DFT results

## non-crystalline Si–La–Zr–O (17.8 at.% Si, 13.9 at.% La, 3.9 at.% Zr and 64.3 at.% O)
r2SCAN with HSE06's shift results
remark: a learned potential made the glass
computed Tauc gap: 5.99 eV
n at 633 nm: 1.806

## amorphous Al45Si25Y25B5 oxide
r2SCAN with HSE06's shift results
remark: a learned potential made the glass
computed Tauc gap: 6.19 eV
n at 633 nm: 1.693

## amorphous Sb55P15Te30
r2SCAN with HSE06's shift results
remark: a learned potential made the glass; this method failed a lab check: Tauc gap, between like materials
computed Tauc gap: 0.231 eV

## amorphous Si37Se63
r2SCAN with HSE06's shift results
remark: a learned potential made the glass; this method failed a lab check: Tauc gap, between like materials
computed Tauc gap: 2.41 eV

## non-crystalline Si–Al–O–N (33.4 at.% Si, 4.1 at.% Al, 41.2 at.% O and 21.2 at.% N)
r2SCAN with HSE06's shift results
remark: a learned potential made the glass
computed Tauc gap: 5.64 eV
n at 633 nm: 1.680

## non-crystalline GaSiSe (atomic ratio Ga:Si:Se = 25:15:60)
r2SCAN with HSE06's shift results
remark: a learned potential made the glass; this method failed a lab check: Tauc gap, between like materials
computed Tauc gap: 1.96 eV

## non-crystalline Zr–La–O–N (25.3 at.% Zr, 15.5 at.% La, 29.6 at.% O and 29.6 at.% N)
r2SCAN with HSE06's shift results
remark: a learned potential made the glass
computed Tauc gap: 3.06 eV
n at 633 nm: 2.519

## amorphous Si62Al38 oxynitride with 10% N
r2SCAN with HSE06's shift results
remark: a learned potential made the glass
computed Tauc gap: 6.20 eV
n at 633 nm: 1.605